Simulation summary

## RaPdCl6 [R-3m]
PBEsol results
directionally averaged hole effective mass (harmonic mean): 1.508 m_e
VRH shear modulus G: 10.43 GPa
polycrystalline Young's modulus (Hill): 27.38 GPa
c11: 29.71 GPa
c12: 16.14 GPa

## InAlTe3 [Cc]
r2SCAN+SOC results
directionally averaged hole effective mass (harmonic mean): 0.337 m_e

## ordered Na0.75Li0.25HSe [P1]
r2SCAN results
remark: doubtful
directionally averaged hole effective mass (harmonic mean): 1.181 m_e

## MgCd2Hg3Te6 [P3m1]
TASK results
directionally averaged hole effective mass (harmonic mean): 0.179 m_e

## Ca2CuO2Cl [R-3m]
MGGAC results
directionally averaged hole effective mass (harmonic mean): 3.499 m_e

## MgSnPAs [I212121]
PBEsol results
directionally averaged hole effective mass (harmonic mean): 0.196 m_e
VRH shear modulus G: 23.53 GPa
polycrystalline Young's modulus (Hill): 61.82 GPa
ν_VRH: 0.313
v_L (polycrystal): 4.677 km s⁻¹

## CdPSeTe2 [C2/m]
rVV10 results
directionally averaged hole effective mass (harmonic mean): 0.508 m_e

## Sr2NiI6 [C2/m]
HSE06 results
directionally averaged hole effective mass (harmonic mean): 1.043 m_e
maximum local spin moment: 1.605 μ_B

## PdGeF6 [R-3m]
PBEsol results
remark: doubtful
directionally averaged hole effective mass (harmonic mean): 3.181 m_e

## TaRuBi [F-43m]
r2SCAN+rVV10 results
directionally averaged hole effective mass (harmonic mean): 0.633 m_e

## Be2CdZnSe4 [R3m]
r2SCAN results
directionally averaged hole effective mass (harmonic mean): 0.485 m_e

## Zn2Al2Se5 [P-3m1]
rVV10 results
directionally averaged hole effective mass (harmonic mean): 0.595 m_e
VRH shear modulus G: 19.57 GPa
polycrystalline Young's modulus (Hill): 50.78 GPa
c11: 91.65 GPa
c12: 36.61 GPa